{"compound": "perovskite SrTiO3 with 1 Y for Ti and 1 Nb for Ti in 4 formula units", "system": "lowest arrangement found, stress-free, space group P1", "method": "r2SCAN+rVV10", "remark": "not checked against measurements", "oxygen character of the valence-band-edge states": 0.92, "yttrium character of the valence-band-edge states": 0.05, "Ti character of the CBM": 0.87, "O character of the CBM": 0.10}